Computed values

HSE06 on r²SCAN geometries gives a Ga atom (neighbours O at 1.84, 1.85, 1.89 and 2.02 Å; nearest metal Zn at 2.78 Å; 2.25 Å from the defect) at an O vacancy with one H 4.1 Å away (charge 0; as H on metal; the missing O was bonded to 1 In and 2 Ga; the metals nearest to the vacant site are In at 1.7 Å, Ga at 2.3 Å, Zn at 2.3 Å, Zn at 3.8 Å and Ga at 3.8 Å) in low-density a-InGaZnO4 model with ρ = 4.75 g·cm⁻³ (remark: a learned potential made the glass; this form is never the stable one in HSE06) a s-like net spin within the atom's PAW radius of 0.003 electrons, an atomic p spin population (PAW sphere) of 0.014 electrons and an atomic d spin population ρd within the PAW radius of 0.011 electrons.
LAK on r²SCAN geometries predicts that an O atom (neighbours Ga at 1.87 Å (which has 4 O), Ga at 1.97 Å (4 O), In at 2.29 Å (5 O), In at 2.54 Å (6 O); 3.96 Å from the defect) at an O vacancy holding one H (charge 0; as H on metal; the missing O was bonded to 3 In and 1 Ga; nearest metals Ga at 1.7 Å, In at 2.2 Å, In at 2.7 Å, In at 2.8 Å and Ga at 3.5 Å) in amorphous In-Ga oxide (In:Ga = 1:1) (remark: a learned potential made the glass; this form is never the stable one in HSE06) has a s-like net spin within the atom's PAW radius of 0.008 electrons and an atomic p spin population (PAW sphere) of 0.067 electrons.
DFT-r2SCAN gives an In atom (neighbours O at 2.11, 2.16, 2.17, 2.18, 2.29 and 2.30 Å; nearest metal Zn at 3.25 Å; 5.13 Å from the defect) at an O vacancy with one H 2.3 Å away (charge 0; as H on metal; the missing O was bonded to 3 In and 1 Zn; the metals nearest to the vacant site are In at 1.9 Å, In at 2.0 Å, In at 2.7 Å, Zn at 2.7 Å and In at 3.4 Å) in a-In–Ga–Zn–O with cation ratio In:Ga:Zn = 5:1:3 (remark: a learned potential made the glass; the structure isn't a minimum in HSE06; this form is never the stable one in HSE06) a s-like net spin within the atom's PAW radius of 0.003 electrons, an atomic p spin population (PAW sphere) of 0.002 electrons and an atomic d spin population ρd within the PAW radius of 0.001 electrons.
DFT-r2SCAN predicts that a Ga atom (neighbours O at 1.86, 1.88 and 1.91 Å; nearest metal Ga at 2.68 Å; 4.28 Å from the defect) with the most spin in its sphere at an O vacancy holding one H (charge 0; as H on metal; the missing O was bonded to 1 Ga and 3 Zn; nearest metals Zn at 1.5 Å, Ga at 2.0 Å, Zn at 2.5 Å, Ga at 3.1 Å and Zn at 3.1 Å) in a-In–Ga–Zn–O with cation ratio In:Ga:Zn = 1:3:6 (remark: a learned potential made the glass; this form is never the stable one in HSE06) has a s-like net spin within the atom's PAW radius of 0.113 electrons, an atomic p spin population (PAW sphere) of 0.109 electrons and an atomic d spin population ρd within the PAW radius of 0.005 electrons.